First-principles data

LDA run on La:Hf0.25Zr0.75O2 in the antipolar Pbca phase, 6.25 cation% La, with compensating V_O on 1.56% of O sites, stress-free, one quasi-random Zr23Hf7La2O63 cell (remark: not checked against measurements) finished: E − E_Pca2_1 = -8.2 meV per formula unit
ωB97M-V/C-PCM//B3LYP-D4 run on Si–O bond cleavage in SiF3-OSiH3 (a cluster model of SiO2) by HF2⁻ in aqueous solution, 1 further explicit water, etchant at 1 mol/L, associative path (remark: this method missed its lab check; with so few waters the barrier may be far off) finished: overall free-energy barrier ΔG‡ (25 °C, largest climb from the reactants or any earlier minimum) = 32.2 kJ mol⁻¹, log10 of the Eyring rate constant per bond (s⁻¹) at 25 °C and 1 M etchant = 7.2
r²SCAN run on gallium zinc oxide (amorphous, 5 Ga per 1 Zn), 12 O atoms (those within 4 Å of the defect) at an O vacancy (charge +2; the missing O was bonded to 2 Ga and 1 Zn; nearest metals Zn at 2.2 Å, Ga at 2.4 Å, Ga at 2.9 Å, Zn at 3.3 Å and Ga at 3.3 Å) (remark: not checked against measurements; a learned potential made the glass; includes a lasting rearrangement of the glass; without the cell's charged background, about 0.2 eV higher per unit of positive charge) finished: mean initial-state O 1s core-level shift (CLS) in binding energy vs. the same atoms without the defect = 0.19 eV
B3LYP-D4/C-PCM run on the second intermediate in the aqueous cleavage of the Si-O bond of Si(OH)3-OSi(OH)3 (a cluster model of SiO2) by H3PO4, 2 further explicit waters, etchant at 1 mol/L, associative path; at this point: adduct finished: interatomic distance r(Si-O) for the bond to the departing group = 1.956 Å